First-principles data

At the DD-PBE0 on HSE06 geometries level, a N<sub>i</sub> center in InGaZnO<sub>4</sub> (IGZO) (space group P2/m) (Ga and Zn ordered in rows, charge +2, spin 1/2, about Cs symmetry, nucleus: In with 6 O at 2.11 to 2.23 Å, 4.46 Å from the atom with the most spin, mean of 2 alike) (remark: the sign means little, as η is near 1) shows a NQCC of ¹¹⁵In of 181 MHz.
At the HSE level, the N<sub>O</sub>–N<sub>O</sub> complex in bixbyite indium(III) oxide (space group Ia-3) (charge +3, spin 1/2, about C1 symmetry, nucleus: In with 5 O at 2.09 to 2.20 Å and 1 N at 2.45 Å, 2.45 Å from the atom with the most spin) shows a NQCC of ¹¹⁵In of 252 MHz, an electric field gradient asymmetry parameter of 0.07, a Voronoi spin population of the atom of 0.023 electrons, a l = 0 projected spin population in the atom's PAW sphere of 0.003 electrons, a PAW-sphere p spin population of the atom of 0.012 electrons and a d-projected spin magnetization within the atom's PAW sphere of 0.009 electrons.